crystal, system, theory, remark, vertical emission energy if radiative (hole capture at charge -2) [eV]
monoclinic hafnium(IV) oxide, "vacancy–lutetium complex (V(O)–Lu(Hf)), O site with 3 Hf ligands, mean bond length 2.08 Å, net spin moment 0 μB when the charge is -1 and 1 μB when it is -2", HISS, the pair isn't bound at some charges; the host also self-traps holes; such values missed their lab check, 5.47